Calculated properties

crystal, symmetry, case, method, result
GaAl7As8, "P-4m2, #115", "(001)-plane biaxial strain: +3%, cell clamped out of plane", GFN1-xTB (tight binding), strain energy Es 16.25 meV/atom; mean in-plane stress (negative in compression) 3.671 GPa
rocksalt zirconium nitride, -, +3% isotropic strain within the (001) plane, PET-OMAD-S (machine-learned potential), strain energy Es 34.84 meV/atom; mean in-plane stress (negative in compression) 14.67 GPa
Bi2Al4O9, Pbam, +1% uniaxial strain along [010], PBE, strain energy Es 0.568 meV/atom; axial stress under uniaxial loading (tensile positive) 1.434 GPa
Sn2Ge2SeTe3, "Cm, #8", "ε_[001] = -3%, uniaxial", PBE, strain energy Es 2.694 meV/atom; axial stress under uniaxial loading (tensile positive) -0.872 GPa
TaRuRhCo, "Pmmm, #47", "ε_[010] = -1.5%, uniaxial", PET-OMat-S (machine-learned potential), strain energy Es 2.158 meV/atom; axial stress under uniaxial loading (tensile positive) -3.197 GPa
Tl3VSe4, "I-43m, #217", "(001)-plane biaxial strain: -4.5%, cell clamped out of plane", LDA, strain energy Es 30.56 meV/atom; mean in-plane stress (negative in compression) -4.491 GPa
Ti5C2N3, "I4/mmm, #139", "ε_[001] = -1.5%, uniaxial", PET-OMat-S (machine-learned potential), strain energy Es 3.383 meV/atom; axial stress under uniaxial loading (tensile positive) -7.562 GPa
SnSi3O8, "Immm, #71", "(010)-plane biaxial strain: +3%, cell clamped out of plane", PBE, strain energy Es 30.39 meV/atom; mean in-plane stress (negative in compression) 16.48 GPa
TiSi2O6, "C2, #5", -1.5% isotropic strain within the (001) plane, PBE, strain energy Es 1.400 meV/atom; mean in-plane stress (negative in compression) -0.975 GPa
PtSe2, -, "sheet, +3% biaxial strain in its plane", PET-MAD-S 1.6 (machine-learned potential), strain energy Es 19.24 meV/atom; mean normal membrane stress (tension positive) 2.501 N/m
cadmium thiogallate, "Fd-3m, #227", "ε_[001] = +1.2%, uniaxial", PBEsol, strain energy Es 0.316 meV/atom; axial stress under uniaxial loading (tensile positive) 0.432 GPa
ThCr2Si2-type BaRh2As2, I4/mmm, +2% uniaxial strain along [100], PET-MAD-S 1.6 (machine-learned potential), strain energy Es 2.800 meV/atom; axial stress under uniaxial loading (tensile positive) 2.156 GPa
HfTi3O8, P2, +2% uniaxial strain along [001], GFN1-xTB (tight binding), strain energy Es 2.325 meV/atom; axial stress under uniaxial loading (tensile positive) 3.774 GPa
B3 zinc oxide, -, +1.8% shear deformation between [001] and [110], Tersoff (force field), strain energy Es 0.666 meV/atom; τ 1.000 GPa
MnFeNi6, P4/mmm, -3.6% biaxial strain in the (001) plane, PET-OMat-S (machine-learned potential), strain energy Es 24.43 meV/atom; mean in-plane stress (negative in compression) -10.69 GPa
HfZrTiN3, "P3m1, #156", -3% isotropic strain within the (0001) plane, PBEsol, strain energy Es 30.46 meV/atom; mean in-plane stress (negative in compression) -15.61 GPa